First-principles data

Task: estimate the r2SCAN+rVV10 result for an orthorhombic (Pca2_1) Hf₀.₅Zr₀.₅O₂(001) ferroelectric capacitor with Ti-terminated TiN(111) electrodes at zero bias (8 cation planes thick, ordered alloy, rock-salt TiN strained to fit the film, abrupt single-domain model, polarization counted from cubic fluorite, with 1/2 O added and 1/2 H added for each outermost cation at its top interface, polarized away from the top interface, at the interface that the polarization points toward) (remark: not checked against measurements; the film became distorted at an interface; the film reconstructed here).
Answer: O(film)–Ti(electrode) contacts per unit interface area 22.7 per nm², d_min(O_film–Ti_electrode) 2.08 Å, average O(film)–Ti(electrode) bond length 2.19 Å, Hf(film)–Ti(electrode) contacts per unit interface area 12.6 per nm², d_min(Hf_film–Ti_electrode) 2.87 Å and average Hf(film)–Ti(electrode) bond length 3.27 Å

Task: estimate the r2SCAN+rVV10 result for a ferroelectric o-phase (Pca21) Hf₀.₅Zr₀.₅O₂ (001) layer between two grounded Ti (0001) contacts (8 cation planes thick, ordered alloy, hcp Ti strained to fit the film, abrupt single-domain model, polarization counted from cubic fluorite, at the interface that the polarization points away from) (remark: not checked against measurements; the film became distorted at an interface).
Answer: O(film)–Ti(electrode) contacts per unit interface area 22.7 per nm², d_min(O_film–Ti_electrode) 2.07 Å, average O(film)–Ti(electrode) bond length 2.14 Å, Hf(film)–Ti(electrode) contacts per unit interface area 13.9 per nm², d_min(Hf_film–Ti_electrode) 2.94 Å and average Hf(film)–Ti(electrode) bond length 3.46 Å